Calculated properties

With r²SCAN+rVV10, we obtain for trigonal CaMn2Bi2 (P-3m1) a mean Bader charge on calcium atoms of 1.41 e, a mean Bader charge on manganese atoms of 0.69 e and a mean Bader charge on bismuth atoms of -1.40 e.
With DFT-r2SCAN, we obtain for Mg2Ir2Ga (Immm) a mean Bader charge on magnesium atoms of 1.61 e, a mean Bader charge on iridium atoms of -1.81 e and a mean Bader charge on gallium atoms of 0.39 e.